When monoclinic KAuCdS2(010) surface in P2/c, #13 (10.7 Å slab) is calculated with HSE06, the calculated bandgap energy is 3.11 eV. We ran MS0 on a neutral Au interstitial in Au4Hf2ZrSn4 in I-42m (33-atom cell, from the pure elements) (remark: doubtful: it includes the strain energy of another functional's geometry) and found that its defect formation enthalpy ΔH_f is 0.35 eV. When tetragonal Li2RaGeSe4 in I-42m, #121 is calculated with PET-MAD-S 1.6 (machine-learned potential), the mean atomic volume is 27.4 Å3/atom. We ran LDA on cubic BaCaScTaO6 in F-43m, #216 and found that its formation energy is -3.50 eV/atom. We ran PET-OMat-S (machine-learned potential) on orthorhombic Ti2MoIr3Si3 in Amm2, #38 and found that its incompressibility is 222 GPa. When WReO6 in Amm2 is calculated with LDA, the mean density of states in a window of roughly ±0.2 eV centred on E_F is 0.290 states/eV per atom. We ran LDA on the Hg_{In} defect in monoclinic Mg2La3In in C2/m, #12 (site fraction 1/4) and found that its mean density of states in a window of roughly ±0.4 eV centred on E_F is 1.032 states/eV per atom. When a neutral Rb interstitial in Rb4CuSi2O7 in P-1 (28-atom cell) is calculated with HLE16, the net μ_spin per cell is 0.984 μB and the highest spin magnetic moment among all atomic sites is 0.416 μB. When the Li_{Zr} defect in zircon (ZrSiO4) (site fraction 1/6) is calculated with LDA, the net μ_spin per cell is 2.993 μB and the highest spin magnetic moment among all atomic sites is 0.244 μB. We ran HSE06 on tetragonal EuFe2P2 in I4/mmm, #139 and found that its mean density of states in a window of roughly ±0.4 eV centred on E_F is 0.342 states/eV per atom, its spin polarization P close to the Fermi level is 23.34 % and its highest spin magnetic moment among all atomic sites is 6.883 μB. We ran vdW-DF3-opt2 on a free-standing 2D crystal of trigonal Zr2TiSe6 in P-31m, #162 (layer count 2) and found that its cleavage energy is 0.37 J/m². We ran HSE06+BSE on orthorhombic CaPtH4(001) surface in Immm, #71 (10.2 Å slab) and found that its binding energy of the lowest zero-momentum exciton is 0.651 eV and its E_X (lowest bright state) is 1.874 eV. When a neutral Mg vacancy (next to 3 S and 1 Se) in Mg2Zn3S4Se in Cm (30-atom cell) is calculated with optB88-vdW (remark: doubtful: the moment doesn't fit the electron count, so bands are partly filled on this k-mesh), the calculated largest spacing between adjacent energy levels near the Fermi level is 2.079 eV and the calculated energy gap between occupied and unoccupied states is 0.000 eV. When orthorhombic Cs2Mg2Zn6As5P in Fmm2, #42 is calculated with mBJ, the hole eff. mass (directional harmonic avg.) is 0.401 mₑ. We ran HSE06 on monoclinic Sn3Ge13 in Cm, #8 and found that its calculated energy gap between occupied and unoccupied states is 0.138 eV. When the Ti_{Zr} defect (site 2 of 3) in trigonal Zr3W3Al2C4 in P3m1, #156 (site fraction 1/12) is calculated with HSE06, the mean density of states in a window of roughly ±0.4 eV centred on E_F is 0.325 states/eV per atom. We ran PBEsol on the Si_{Ta} (q = 0) defect (5-fold site) in tetragonal Ta2VC2Si in I4mm, #107 (supercell size: 30 atoms, reference: pure elements) and found that its defect formation enthalpy ΔH_f is 3.26 eV. We ran r2SCAN on the Sb_{S} defect (site 3 of 4) in rhombohedral MgZn4S4Te in R3m, #160 (site fraction 1/16) and found that its unit-cell edge length a is 3.966 Å, its lattice parameter c is 49.10 Å, its average bond length at the dopant site (4 nearest neighbors) is 2.534 Å and its relative variation of the volume per atom is 1.800 %. When the (110) surface of Ta2Se3 in P21/m (8.9 Å film) is calculated with r2SCAN, the EA is 3.46 eV. We ran r2SCAN on Au substituting for Hg (site 3 of 3) in Cd2Hg3Zn2Te7 in P1 (1 in 6) and found that its unit-cell edge length a is 4.483 Å, its b lattice parameter is 10.23 Å, its lattice parameter c is 11.11 Å, its average bond length at the dopant site (4 nearest neighbors) is 2.728 Å and its relative variation of the volume per atom is -1.318 %. We ran PBEsol on trigonal Ta2C(10-10) surface in P-31m, #162 (17.1 Å slab) and found that its mean density of states in a window of roughly ±0.2 eV centred on E_F is 0.498 states/eV per atom. We ran PET-OMat-S (machine-learned potential) on tetragonal FeRhNi2 in P4/mmm, #123 and found that its elastic constant C44 is 127.6 GPa and its VRH Poisson's ratio is 0.280. When Ag substituting for Zn in Ir3Zn in I4/mmm (1 in 8) is calculated with r2SCAN, the unit-cell edge length a is 3.845 Å, the lattice parameter c is 7.613 Å, the average bond length at the dopant site (12 nearest neighbors) is 2.737 Å and the relative variation of the volume per atom is 0.705 %. We ran PBEsol on orthorhombic Sr2Ca2FePtO8 in Amm2, #38 and found that its formation energy is -2.16 eV/atom.